Calculated properties

HSE06 predicts that Al2GaIn3N4P2 (No. 5) (remark: doubtful: it includes the strain energy of another functional's geometry) has a ΔH_f of -0.3 eV atom⁻¹.

In the lab, TlF3 (Pnma) shows a formation enthalpy of -573.2 kJ/mol (298 K). HSE06 predicts that TlF3 (Pnma) (remark: doubtful: it includes the strain energy of another functional's geometry) has a ΔH_f of -1.8 eV atom⁻¹.